With hybrid DFT (HSE06), we obtain for Rb2MnSn3O8 in No. 160 a calculated VBM–CBM gap of 2.11 eV.
With the RPA on formation and cohesion (on r2SCAN's orbitals), we obtain for Na4P2S6 in No. 12 a cohesive energy in the random-phase approximation of 3.29 eV/atom and an E_f (RPA) of -1.03 eV/atom.
Calculations on kagome-staircase Ni3V2O8 with DFT (r2SCAN) yield a bulk modulus of 146 GPa. In experiments on it, the bulk modulus is 139 GPa (orthorhombic, kagome staircase, 298 K, third-order Birch-Murnaghan fit, hydrostatic data to 7.6 GPa, high-pressure powder XRD).
With DFT (PBEsol), we obtain for Mg2Ni7 in No. 12 a ρ_calc of 7.06 g cm⁻³, a decomposition energy (negative if stable) of 49 meV per atom and a density of states at the Fermi energy of 1.23 per eV per atom.
With DFT (r2SCAN), we obtain for Ta2WRu in Fm-3m (element: Ru) a largest isomer shift difference Δδ between Ru-99 sites of 0.00 mm/s and a nuclear quadrupole coupling of Ru-99 of 0.00 mm/s.
With DFT (r2SCAN), we obtain for Ga2SnTe in No. 122 a ρ_calc of 5.35 g cm⁻³, a decomposition energy (negative if stable) of 36 meV per atom and an E_coh per atom of 2.99 eV/atom.
With DFT (r2SCAN), we obtain for Tc3Ni in No. 194 a net magnetic moment μ of 0.00 Bohr magnetons per atom.
Calculations on a (101) slab of PbCl2-type BaBrCl with r2SCAN+rVV10 yield an E_surf of 0.40 J/m^2.